Q: What does ωB97M-V/SMD//B3LYP-D4 with no outer waters give for [Ga(C6H4O2)2(H2O)]− in water (trigonal bipyramidal, singlet, ligand bound by 4 phenolic O; ligand, in any protonation state: catecholate)?
A: The intrinsic atomic orbital charge on Ga is 1.32 e, the mean intrinsic atomic orbital charge per catecholate ligand is -1.27 e, the intrinsic atomic orbital charge on the water ligand is 0.22 e and the intrinsic atomic orbital charge on the most positive H is 0.447 e.

Q: What does transition-state theory on optB88-vdW//r2SCAN+rVV10 (no better than guessing on published processes) give for the initial uptake of (1,3-cyclohexadiene)(p-cymene)ruthenium after the inhibitor (dimethylamino)trimethylsilane (100 Pa; a full layer wherever it stays) on bare Ru(0001) versus methylated amorphous SiO2 (a model of SiOCH), with 2.8 Si-CH3 and 1.4 OH per nm² (precursor at 10 Pa) (remark: r2SCAN+rVV10 missed its lab check on sticking probabilities; first steps on ideal surfaces, not a film's selectivity; one patch of a glass that a learned potential made; the slab may have a lower form; this approach missed its lab check on selectivity; uptake on Ru(0001) is rough; uptake on SiOCH is rough)?
A: The log10 of the uptake rate on Ru(0001) over that on SiOCH (150 °C) is -3.2.

Q: What does rev-vdW-DF2 give for atomic N on the Si-terminated tetragonal MoSi2(112) surface (1.2 N atoms/nm², most stable site)?
A: The height of N above the clean surface's top atoms is 0.49 Å, the distance from N to the nearest Si is 1.72 Å and the Bader charge of N is -1.91 e.

Q: What does scalar-relativistic PBE0 give for a free pair of neutral cesium and rhenium atoms (lowest-energy state found, zero impact parameter, as a function of c.m. collision energy) (remark: not checked against measurements; lacks spin-orbit coupling, which matters here)?
A: The distance of closest approach (at 1 eV) is 2.373 Å, the distance of closest approach (at 3 eV) is 2.116 Å, the distance of closest approach (at 10 eV) is 1.826 Å, the distance of closest approach (at 30 eV) is 1.572 Å and the distance of closest approach (at 100 eV) is 1.279 Å.

Task: estimate the r2SCAN on HSE06 geometries result for a vacancy–vacancy defect pair (V_O–V_Zn) in wurtzite zinc oxide (charge +1, spin 1/2, about C1 symmetry, nucleus: O with 3 Zn at 1.99 to 2.00 Å, with the most spin) (remark: in a test radical the isotropic part was over 25% off the all-electron value).
Answer: isotropic ¹⁷O hyperfine coupling a -65.5 MHz and axial ¹⁷O hyperfine coupling b (A∥ = a + 2b) -78.6 MHz

Task: estimate the transition-state theory on r2SCAN+rVV10 result for the reaction [C2H3O2]* + Ru(tmm)(CO)3 → [C2H3O2]Ru(tmm)(CO)2* + CO (Ru(tmm)(CO)3 = tricarbonyl(trimethylenemethane)ruthenium) at a full inhibitor layer of acetic acid (bound by AcOH + OH* → C2H3O2* + H2O; 4.5 per nm²) on hydroxylated m-ZrO2(-111) slab carrying 4.5 bridging OH per nm² (surface cell area 1.33 nm², p = 10 Pa) (remark: not checked against measurements; with estimated vibrations).
Answer: log10 of the net rate per site in s⁻¹, ignoring competing reactions (150 °C) -17.8, log10 of the net rate per site in s⁻¹, ignoring competing reactions (250 °C) -14.5 and log10 of the net rate per site in s⁻¹, ignoring competing reactions (350 °C) -12.3

Q: What does HSE06 on r2SCAN geometries give for ZnO:Si (P6_3mc, N_Si = 8.8×10²⁰ cm⁻³, substitutional on 2.08% of the Zn sublattice) (periodic neutral impurities, r2SCAN lattice of the undoped host, spin-orbit coupling neglected) (remark: this method missed its lab check)?
A: The calculated change in the band gap (undoped host with as many electrons in jellium) is -0.192 eV, the rise of the absorption edge (undoped host with as many electrons in jellium) is 1.503 eV, the optical effective mass (undoped host with as many electrons in jellium) is 0.479 m_e and the unscreened plasma energy (undoped host with as many electrons in jellium) is 2.25 eV.

Q: What does PBE0-D3(BJ)/SMD//B3LYP-D4 give for the aqueous cleavage of the Si-O bond of Si(OH)2-O in the ring Si(OH)2O(SiH2O)4 (a cluster model of SiO2) by acid hydrolysis with H3O⁺ (extra explicit waters: 3, etchant: 1 M, mechanism: associative) (remark: this method missed its lab check; probably too high, as the hydronium must stay beside the bond)?
A: The Gibbs energy barrier at 25 °C (largest rise from the reactants or any minimum reached first) is 86.3 kJ/mol and the log10 of the Eyring rate per bond in s⁻¹ (25 °C, 1 mol/L of etchant) is -2.3.

Task: estimate the rev-vdW-DF2 result for the surface reaction Rh(CH2CHCH2)2* + O* ⟶ Rh(CH2CHCH2)* + CH2CH(CH2)O* on the Rh(211) slab (remark: this method missed its lab check; the path may rise further; a much lower path may exist; only an estimate, as no saddle converged).
Answer: activation barrier from the separately adsorbed reactants 2.46 eV

Q: What does r2SCAN-D4//ωB97X-D3(BJ) give for gaseous B(O)H (name: hydridooxoboron) (remark: not checked against measurements)?
A: The vertical ionization energy is 13.53 eV and the adiabatic ionization energy is 13.12 eV.

Task: estimate the B2GP-PLYP-D3(BJ)//ωB97X-D3(BJ) result for the gas-phase dissociative electron attachment e⁻ + Ta(O)Me3 → Ta(O)Me2⁻ + CH3 (remark: not checked against measurements).
Answer: thermochemical threshold energy at 0 K 2.42 eV

Q: What does RPBE + harmonic transition-state theory on rescaled r2SCAN geometries and vibrations give for migration of the He interstitial in ruthenium aluminide (space group Pm-3m, No. 221) (remark: not checked against measurements; the barrier differs much at the rougher settings that chose the path; most of the impurity would be trapped at vacancies, so a measured diffusivity would be lower)?
A: The log10 of the diffusivity in m²/s (100 °C) is -11.6, the log10 of the diffusivity in m²/s (400 °C) is -9.3, the log10 of the diffusivity in m²/s (800 °C) is -8.2, the activation energy of diffusion (Arrhenius slope at 400 °C) is 0.39 eV and the log10 of the diffusion prefactor D0 in m²/s (400 °C) is -6.3.

Q: What does transition-state theory on ωB97M-V//r2SCAN+rVV10 give for the reaction O-[C3H9Si]* + HfCl4 → O-HfCl3* + [C3H9Si]Cl at a full inhibitor layer of (dimethylamino)trimethylsilane (bound by SiMe3(NMe2) + H* → SiC3H9* + C2H7N; 2.7 per nm²) on amorphous WO3 with 4.1 OH per nm² (a model of tungsten's native oxide) (1.46 nm² cell, gas at 10 Pa) (remark: not checked against measurements; from a constrained structure, not a true saddle; one patch of a glass that a learned potential made; with estimated vibrations)?
A: The log10 of the rate constant of the reaction from the adsorbed state in s⁻¹ (250 °C) is -4.9.

Task: estimate the HSE06-D3(BJ)//r2SCAN+rVV10 result for the reaction [C5H15N2Si]* + Ru(tmm)(CO)3 → [C5H15N2Si]Ru(tmm)(CO)2* + CO (Ru(tmm)(CO)3 = tricarbonyl(trimethylenemethane)ruthenium) at a full inhibitor layer of tris(dimethylamino)(methyl)silane (bound by SiMe(NMe2)3 + H* → SiC5H15N2* + C2H7N; 1.4 per nm²), less one molecule per cell, on amorphous SiO2 surface bearing 4.1 OH groups per nm² (1.45 nm² surface unit cell) (remark: not checked against measurements; an unconfirmed saddle; one patch of a glass that a learned potential made; the slab has a lower form).
Answer: transition-state energy (relative to the separated reactants) 1.86 eV and activation barrier (from the adsorbed state) 2.71 eV

Q: What does GGA-PBEsol give for Mg and Zr co-doped wurtzite GaN (16.7% and 16.7% of cation sites, respectively) ((0001) film, in-plane biaxial strain 0%, a single quasi-random Ga32Mg8Zr8N48 configuration) (remark: not checked against measurements)?
A: The lattice constant a is 3.290 Å and the lattice constant c is 5.216 Å.

Q: What does PBE0-D3(BJ)/SMD//B3LYP-D4 give for Ge–Si oxidation by H2O2(aq) in SiGe modeled as the GeF3-SiH3 cluster (extra explicit H2O: 3, etchant: 1 mol/L, reaction type: multistep oxidation) (remark: this method missed its lab check)?
A: The Gibbs energy of the reactant complex relative to the separated reactants (25 °C) is 25.1 kJ/mol, the Gibbs energy of the intermediate relative to the separated reactants (with the bond broken and nothing in its place, 25 °C) is -41.3 kJ/mol, the Gibbs energy of the second transition state relative to the separated reactants (Ge-O forms, O-O breaks and H transfer, 25 °C) is 2.3 kJ/mol and the Gibbs energy of the product complex relative to the separated reactants (25 °C) is -420.1 kJ/mol.

Q: What does transition-state theory on RPBE//r2SCAN+rVV10 give for the etch step (*Si)2(*SiCl)Si• + NF3(g) → (*Si)2(*SiCl)SiF + NF2(g) (the dangling bond taking F from NF3) on (2×1)-reconstructed Si(100) surface with each dimer atom capped by a single Cl (1.18 nm² supercell) (remark: r2SCAN+rVV10 missed its lab check on barriers; semilocal DFT tends to lower or remove radicals' barriers)?
A: The log10 of the rate of crossing the barrier in s⁻¹ (from the gas at 1 Torr, per free site, 25 °C) is -0.7, the log10 of the rate of crossing the barrier in s⁻¹ (from the gas at 1 Torr, per free site, 250 °C) is 0.8 and the log10 of the rate of crossing the barrier in s⁻¹ (from the gas at 1 Torr, per free site, 600 °C) is 1.9.

Q: What does dielectric-dependent range-separated hybrid r2SCAN give for In adatom on a freestanding 1T-phase SnS2 monolayer?
A: The most stable charge with Fermi level in mid gap is 1 e, the highest stable charge is 1 e and the lowest stable charge is -1 e.

Q: What does r2SCAN-D4/SMD//B3LYP-D4 with no outer waters give for the aqueous conversion of [Cu(H2PO4)(H2O)5]⁺ (octahedral, doublet, ligand bound by 1 phosphoryl O, protonated at phosphoryl O ×2) to [Cu(H2PO4)(H2O)3]⁺ (square planar, doublet, ligand bound by 1 phosphoryl O, protonated at phosphoryl O ×2) (balanced by liquid water; ligand, in any protonation state: phosphate) (remark: not checked against measurements)?
A: The standard Gibbs energy change at 25 °C is 12.6 kJ/mol.

Q: What does HISS give for an O vacancy with added N near the interface of amorphous SiO2 on amorphous InGaZnO4 (1.2 Å into the amorphous InGaZnO4 from interface 2) (remark: one site in one model; not checked against measurements)?
A: The binding energy (positive if bound) relative to a free N atom (charge 0 before and after) is 3.63 eV and the binding energy (positive if bound) relative to a free N atom (Fermi level at the CBM of amorphous InGaZnO4) is 5.30 eV.

Q: What does r2SCAN+rVV10//rev-vdW-DF2 give for CH2 adsorbed on the W(110) surface (remark: the same calculation in rev-vdW-DF2 missed its lab check)?
A: The formation energy (against CH4(g) and H2(g)) is -0.04 eV.

Task: estimate the HSE06 result for an Er dopant on a W site in 2H-tungsten diselenide (space group P63/mmc, No. 194).
Answer: distance from the Er atom to its nearest neighbour, Se (charge 0) 2.68 Å, displacement of the Er atom from the lattice site (charge 0) 0.02 Å, distance from the Er atom to its nearest neighbour, Se (charge -2) 2.68 Å, displacement of the Er atom from the lattice site (charge -2) 0.01 Å, distance from the Er atom to its nearest neighbour, Se (charge -3) 2.67 Å and displacement of the Er atom from the lattice site (charge -3) 0.01 Å

Task: estimate the PBEsol at r2SCAN's lattice result for a Sn–N defect pair (Sn_Hf–N_i) in baddeleyite-type hafnia (charge +2, C1 symmetry, local vibrational mode: the highest of 2) (remark: its lab check passed, but had no case like this).
Answer: harmonic wavenumber 1097 cm-1

Task: estimate the B2GP-PLYP-D3(BJ)//ωB97X-D3(BJ) result for the gas-phase ion-pair formation e⁻ + BH2Br → BH2⁺ + Br⁻ + e⁻ (remark: not checked against measurements).
Answer: thermochemical threshold energy at 0 K 9.44 eV

Q: What does harmonic transition-state theory on rev-vdW-DF2 give for the reaction O3* → O2* + O* on Ru(10-11) (remark: this method missed its lab check on barriers; it probably has a faster way to split; no saddle, as the path falls straight to the products; a reactant or product has no intact minimum)?
A: The log10 of the backward rate constant in s⁻¹ (300 °C, per site at unit coverages) is -10.6.

Task: estimate the r²SCAN result for a free-standing 0.8 nm diameter [100] nanowire of TaAs (space group I41md) (10 atoms per repeat, as Ta5As5).
Answer: share of the bulk's bonds lost in the ideal cut (bonds of up to 3.13 Å) 27 % and share of undercoordinated atoms in the ideal cut 80 %

Task: estimate the ωB97M-V/SMD//B3LYP-D4 with no outer waters result for [Si(H3SiO4)(OH)3] dissolved in water (tetrahedral, singlet, ligand bound by 1 O, protonated at O ×3; ligand, in any protonation state: silicate).
Answer: intrinsic atomic orbital charge on Si 1.97 e, intrinsic atomic orbital charge on the H3SiO4 ligand -0.51 e, mean intrinsic atomic orbital charge per hydroxide ligand -0.49 e and intrinsic atomic orbital charge on the most positive H 0.428 e

Q: What does ωB97X-D3(BJ) give for the gas-phase silylation Ta((CH3)3CN)(N(CH3)2)3 + Si2H6 → Ta((CH3)3CN)(N(CH3)2)2(SiH3) + SiH3N(CH3)2?
A: The activation entropy at 298 K and 1 bar (from separated reactants, singlet path) is -207.4 J/(mol K) and the zero-point contribution to the activation enthalpy (from separated reactants, singlet path) is 13.6 kJ/mol.

Task: estimate the HSE06 on r2SCAN geometries result for an In atom (neighbours O at 2.01, 2.06, 2.14, 2.26, 2.36 and 2.51 Å; nearest metal Ga at 3.01 Å; 5.23 Å from the defect) at an O vacancy (charge +1; the missing O was bonded to 2 Ga and 1 Zn; nearest metals Ga at 1.8 Å, Ga at 2.0 Å, Zn at 2.5 Å, Zn at 3.1 Å and In at 3.3 Å) in amorphous InGaZnO4 generated with a cooling rate of 270 K/ps (remark: not checked against measurements; a learned potential made the glass; this method's Ga and In couplings were 30 to 70% too small in two measured radicals; the isotropic part lacks core polarization; this form is never the stable one in HSE06).
Answer: isotropic ¹¹⁵In hyperfine coupling 35.9 MHz, principal ¹¹⁵In hyperfine value (smallest in size) 34.9 MHz, principal ¹¹⁵In hyperfine value (middle in size) 35.1 MHz and principal ¹¹⁵In hyperfine value (largest in size) 37.7 MHz

Task: estimate the HSE06 result for one N atom replacing one O atom in amorphous Ga-Zn oxide (Ga:Zn atomic ratio 1:1) (O site originally coordinated by two Ga (1.83, 1.88 Å) and one Zn (1.99 Å), Fermi level at the CBM, referenced to ½N2 and ½O2) (remark: a learned potential made the glass; not checked against measurements, and a related check on crystals missed; one site in one model).
Answer: formation energy (charge +1) 5.73 eV and formation energy (charge -1) 3.15 eV

Q: What does HSE06 on r2SCAN geometries give for an O atom (neighbours Zn at 1.90 Å (which has 4 O), Zn at 1.99 Å (4 O), In at 2.16 Å (6 O); 3.13 Å from the defect) at interstitial H (charge -1; as H on metal; nearest metals Zn at 1.7 Å, In at 1.9 Å, Zn at 2.5 Å, In at 2.9 Å and Zn at 3.2 Å) in amorphous In-Ga-Zn-O (In:Ga:Zn = 1:1:4) (remark: such values missed their lab check; a learned potential made the glass; usually not the lowest form at this charge; the sign means little, as η is near 1)?
A: The quadrupole coupling C_Q of ¹⁷O is 4.80 MHz and the field-gradient asymmetry η is 0.95.

Q: What does r2SCAN-D4//PBE0-D3(BJ) give for the gas-phase reaction CoCp(cod) + H2 → CoH(cod) + CpH (cod: 1,5-cyclooctadiene) (remark: not checked against measurements; a ground state's spin is unsure)?
A: The reaction enthalpy at 298 K is 247.6 kJ/mol.